At the r2SCAN+rVV10 level, TiI4 on mono-Cl-terminated Si(100)-(2×1), both dimer atoms carrying one Cl each (non-dissociative adsorption, θ = 0.85 nm⁻²) (remark: at best metastable, as a reacted form is lower in r2SCAN+rVV10) shows a deformation energy of the surface of 0.00 eV, a deformation energy of the adsorbate of 0.00 eV, an interaction energy of the deformed adsorbate and surface of -0.42 eV, a nonlocal dispersion term of the adsorption energy of -0.33 eV, a zero-point energy change on adsorption of 0.01 eV and a highest harmonic wavenumber of the adsorbate of 332 cm-1.

According to r2SCAN ΔSCF on HSE06 geometries, a Si atom (bonded to 4 O at 1.59 to 1.73 Å; 2.4 Å from the defect's centre; 1.5 Å into the amorphous SiO2 from the interface) at interstitial H (charge +1; 1.4 Å into the amorphous SiO2 from the interface) in a stack of SiO2/Si0.75Ge0.25(001) strained to Si (remark: atoms' shifts narrowly missed their lab check; one small model of the interface; the alloy is an ordered stand-in; the frozen core made Si's shifts 12% too large in test molecules) has a core-level Si 2p binding-energy shift (relative to the same atom without the defect) of 1.29 eV.

According to RPBE ΔSCF on r2SCAN+rVV10 geometries, a surface Ru atom (bonded to 6 Al and 4 Ru, and to Si of the adsorbate; 0.1 Å above the adsorbate-free surface's top heavy atom; one of 2 alike) beside intact adsorbed SiF2 on clean RuAl(110) (θ = 1.00 nm⁻²) (remark: its lab check passed, but had no case like this; its calibration, in a metal, may not carry over) has a core-level Ru 3d5/2 binding energy (from the Fermi level, calibrated to one measured line) of 278.76 eV.

At the r2SCAN + one-dimensional multiphonon theory with HSE06 coupling level, As on Ga's site in zinc-blende GaAs in F-43m (net spin 0 μB at charge +2 and 1 μB at charge +1) (remark: from an extrapolated curve; other routes probably dominate; such values missed their lab check badly, and real capture can be far faster) shows a direct multiphonon capture cross-section at 300 K (electron capture at charge +2) of 2.5e-20 cm².

At the r2SCAN level, an O atom (bonded to 4 In; 3.20 Å from the defect) at an O vacancy holding one H (charge +1; as H on metal; the missing O was bonded to 4 In; nearest metals In at 2.2 Å, In at 2.2 Å, In at 2.3 Å, In at 2.3 Å and In at 3.4 Å) in amorphous multicomponent oxide with In, Ga and Zn cations in a mole ratio of 10:1:1 (remark: not checked against measurements; a learned potential made the glass; without the cell's charged background, about 0.2 eV higher per unit of positive charge; with the core hole its sign may differ) shows an initial-state O 1s binding-energy shift (relative to its element's mean in the defect-free film) of 0.40 eV and an initial-state O 1s binding-energy shift (relative to the same atom without the defect) of 0.12 eV.

At the transition-state theory on optB88-vdW//r2SCAN+rVV10 (no better than guessing on published processes) level, the initial uptake of MoOCl4 after the inhibitor pyridine (100 Pa; a layer with a one-molecule gap in each cell wherever it stays) on bare TiN(100) versus amorphous SiO2 with 4.1 OH per nm² (P_prec = 10 Pa) (remark: r2SCAN+rVV10 missed its lab check on sticking probabilities; first steps on ideal surfaces, not a film's selectivity; one patch of a glass that a learned potential made; the slab has a lower form; this approach missed its lab check on selectivity; uptake on TiN(100) may be too high) shows a log10 of the uptake rate on TiN(100) over that on SiO2 (250 °C) of 1.1 and a log10 of the uptake rate on TiN(100) over that on SiO2 (400 °C) of 1.9.

According to RPBE//rev-vdW-DF2, the reaction MoCp(CO)2(NO)* → MoCp(CO)2* + NO* on Mo(321) (remark: this method puts whole depositions too far uphill) has a reaction energy (each species adsorbed separately) of -0.42 eV.

At the r2SCAN+rVV10 level, HfO2 (Pca2₁) ((001) orientation, -1% biaxial strain, uniform P reversal, +P → tetragonal → -P) (remark: this method missed its lab check; real films switch at far lower fields) shows an intrinsic coercive field from the path's steepest slope (forward) of 20.0 MV/cm and an intrinsic coercive field from the path's steepest slope (backward) of 19.9 MV/cm.

According to ωB97M-V//ωB97X-D3(BJ), gaseous SiF(SMe) (name: fluoro(methanethiolato)silicon) (remark: not checked against measurements) has an adiabatic electron affinity of 0.44 eV.

At the r2SCAN level, interstitial H in amorphous In-Ga oxide (In:Ga = 1:1) (charge -1, as a hydroxyl whose O is bonded to In at 2.12 Å, In at 2.17 Å, with the next O 2.31 Å from H) (remark: a learned potential made the glass; this method's wavenumbers just missed their lab check) shows a harmonic O-H stretch wavenumber of 3682 cm-1, a O-H bond length of 0.969 Å and a Bader charge of H of 0.59 e.

At the CCSD(T)//ωB97X-D3(BJ) level, the EI fragmentation of gaseous Se(CF3) to Se⁺ (Se(CF3) + e⁻ → Se⁺ + CF3 + 2e⁻) (remark: not checked against measurements) shows a thermochemical threshold energy at 0 K of 12.17 eV.

At the binary-encounter-Bethe (BEB) theory on Hartree-Fock orbitals with an ωB97M-V threshold level, gaseous TaMeCl (name: chloro(methyl)tantalum) (remark: not checked against measurements; Hartree-Fock's electronic state may differ from DFT's; a ground state's spin is unsure) shows a peak total electron-impact ionization cross section of 11.7 Å² and an electron energy at the peak of the ionization cross section of 66 eV.

At the r2SCAN ΔSCF on r2SCAN+rVV10 geometries level, a surface In atom (bonded to 3 O; 0.9 Å below the adsorbate-free surface's top heavy atom) beside reacted AlMe2Cl (split into CH3AlCl (on O) and CH3 (on O)) on clean a-InGaZnO4 slab (θ = 0.86 nm⁻²) (remark: its lab check passed, but had no case like this; one small patch, and a learned potential made the glass; its calibration, in a metal, may not carry over; other products may be lower) shows a core-level In 3d5/2 binding energy (from the vacuum level of the adsorbate-free surface, calibrated to one measured line) of 450.95 eV.

According to a collision-limit estimate on PBE0-D3(BJ), the gas-phase reaction Sr(EtCp)2 → Sr(EtCp) + EtCp (remark: not checked against measurements) has a log10 of an upper bound on the high-pressure rate constant in s⁻¹ (200 °C) of -19.4, a log10 of an upper bound on the high-pressure rate constant in s⁻¹ (300 °C) of -12.5 and a log10 of an upper bound on the high-pressure rate constant in s⁻¹ (400 °C) of -7.6.

At the r2SCAN-D4//ωB97X-D3(BJ) level, the SiFI + Cl⁺ + 2e⁻ channel in the electron ionization of gas-phase SiFClI (remark: not checked against measurements) shows a thermochemical threshold energy at 0 K of 16.17 eV.

At the transition-state theory with Eckart tunneling on r2SCAN-D4//ωB97X-D3(BJ) level, the gas-phase reaction MoCl5 + SiH(NH2)3 → MoHCl4 + SiCl(NH2)3 (second reactant: a molecular model of a hydride on nitride; surface modeled: silicon nitride) (remark: not checked against measurements; overstated, as the saddle lies below the reactants) shows a log10 of the rate constant in cm³ molecule⁻¹ s⁻¹ (100 °C, high-pressure limit) of -15.2, a log10 of the rate constant in cm³ molecule⁻¹ s⁻¹ (200 °C, high-pressure limit) of -15.4, a log10 of the rate constant in cm³ molecule⁻¹ s⁻¹ (300 °C, high-pressure limit) of -15.4 and a log10 of the rate constant in cm³ molecule⁻¹ s⁻¹ (400 °C, high-pressure limit) of -15.5.